[DFT-r2SCAN] full-Heusler GaZrNi2: NN Ni–Ga separation = 2.63 Å, NN Ni–Zr separation = 2.63 Å
[DFT-r2SCAN] calcium cyanamide (CaCN2) (space group Pnma): NN C–N separation = 1.23 Å, NN Ca–N separation = 2.44 Å
[DFT-r2SCAN] Sc2TaCo5B2 (space group P4/mbm): NN Co–B separation = 2.09 Å, NN Ta–Co separation = 2.56 Å, NN Sc–B separation = 2.58 Å
[DFT-r2SCAN] Co9Mg2Y (space group R-3m): NN Co–Co separation = 2.40 Å, NN Mg–Co separation = 2.80 Å, NN Y–Co separation = 2.83 Å
[r²SCAN+U] WCs2BrF6 (space group C2/m): NN W–F separation = 1.89 Å, NN Cs–F separation = 3.18 Å, NN Cs–Br separation = 3.67 Å
[DFT-r2SCAN] Au2YLa3 (space group Pmc2_1): NN La–Au separation = 2.98 Å, NN Y–Au separation = 2.99 Å
[DFT-r2SCAN] VMg2AcN4 (space group Pmn2_1): NN V–N separation = 1.80 Å, NN Mg–N separation = 2.07 Å, NN Ac–N separation = 2.48 Å
[DFT-r2SCAN] Ac2Pu2O7 (space group Fd-3m): NN Pu–O separation = 2.24 Å, NN Ac–O separation = 2.46 Å
[DFT-r2SCAN] Mo3PtCuN (space group P213): NN Mo–N separation = 2.10 Å, NN Pt–Cu separation = 2.52 Å
[DFT-r2SCAN] Co2TaScSb2 (space group Pmn2_1): NN Ta–Co separation = 2.41 Å, NN Co–Sb separation = 2.51 Å, NN Sc–Co separation = 2.61 Å
[DFT-r2SCAN] Al2ZnRh4Y (space group P4/mmm): NN Rh–Al separation = 2.61 Å, NN Rh–Zn separation = 2.61 Å, NN Y–Rh separation = 2.75 Å
[DFT-r2SCAN] Mo4Ta3Ti2 (space group P-3m1): NN Ta–Mo separation = 2.63 Å, NN Mo–Mo separation = 2.64 Å, NN Ti–Mo separation = 2.67 Å
[r²SCAN+rVV10] CdHgCs2Br6 (space group P2_1/c): NN Hg–Br separation = 2.69 Å, NN Cd–Br separation = 2.71 Å, NN Cs–Br separation = 3.71 Å
[r²SCAN+U] Han purple (BaCuSi2O6) (space group I4_1/acd): NN Si–O separation = 1.61 Å, NN Cu–O separation = 1.93 Å, NN Ba–O separation = 2.68 Å
[r²SCAN+rVV10] Bi2Ag3K2Fr (space group R-3m): NN Ag–Bi separation = 2.79 Å, NN K–Bi separation = 3.63 Å, NN Fr–Bi separation = 4.04 Å
[DFT-r2SCAN] La3Cu2Si3 (space group Cmcm): NN Si–Si separation = 2.38 Å, NN Cu–Si separation = 2.43 Å, NN La–Si separation = 3.04 Å